Within PET-OMat-S (machine-learned potential), spinel CdAl2S4 is found to have an E_form of -0.96 eV/atom.